Computed values

We ran r2SCAN on C-site Al (AlC) in 4H-SiC (4H polytype, hexagonal (h) C site, charge +4, 1 unpaired electron, Al relaxed off the site, like an interstitial beside a vacancy) (remark: rough, as its electronic state depends on the k-points) and found that its Al self-force constant along the softest principal axis is 14.3 eV/Å², its on-site force constant of Al along the intermediate principal axis is 21.5 eV/Å² and its on-site spring constant k_max of aluminum in the direction of greatest stiffness is 22.8 eV/Å². We ran r2SCAN on Si-site Al (AlSi) in beta-Si3N4 (neutral, 1 unpaired electron) (remark: sensitive to a small gap between the defect's levels) and found that its Al self-force constant along the softest principal axis is 18.0 eV/Å², its on-site force constant of Al along the intermediate principal axis is 27.6 eV/Å² and its on-site spring constant k_max of aluminum in the direction of greatest stiffness is 30.8 eV/Å².